Task: estimate the HSE06 result for a complex of a substitutional Al impurity at the Zr site and a substitutional Ta impurity at the Zr site in monoclinic zirconium oxide (charge +1, spin 1/2, about C1 symmetry, nucleus: Zr with 7 O at 2.04 to 2.31 Å, 2.31 Å from the atom with the most spin) (remark: a lower, rearranged state exists).
Answer: ⁹¹Zr quadrupole coupling constant CQ -37.2 MHz, asymmetry of the EFG tensor 0.04, net spin within the atom's Voronoi cell -0.012 electrons, s-orbital spin population in the atom's PAW sphere -0.002 electrons, spin-up minus spin-down p occupation in the atom's PAW sphere -0.001 electrons and atomic d spin population ρd (PAW sphere) -0.008 electrons

Task: estimate the PBEsol on HSE06 geometries result for a complex of a substitutional Ga impurity at the Hf site and a substitutional N impurity at the O site in hafnium zirconate (Pc, no. 7) (polar orthorhombic phase, Hf and Zr in alternate (001) planes, charge +3, spin 1/2, on the O site with 1 Hf and 2 Zr at a mean 2.11 Å, about C1 symmetry, nucleus: Zr with 7 O at 2.03 to 2.36 Å, 3.31 Å from the atom with the most spin).
Answer: ⁹¹Zr quadrupole coupling constant CQ -50.5 MHz and net spin within the atom's Voronoi cell 0.014 electrons